First-principles data

- Te [Pm3̄m, cubic]: vdW-DF-cx electronic density of states near the Fermi level (within about 0.2 eV) 0.565 states/eV per atom, Fermi-surface average of vF 15.70 10⁵ m/s
- ordered GaP₀.₅As₀.₅ [F4̄3m, cubic]: HSE calculated energy band gap 1.86 eV [experiment: GaP0.5As0.5 (alloy, F-43m): band gap = 2.05 eV]
- ordered InAs₀.₅Sb₀.₅ [P4̄m2, tetragonal]: SevenNet-l3i5 (machine-learned potential) softest optical mode frequency at q = 0 (negative if unstable) 39.46 cm^-1
- VTiS₄, nanosheet: GGA-PBE magnetization M 0.03 Bohr magnetons per atom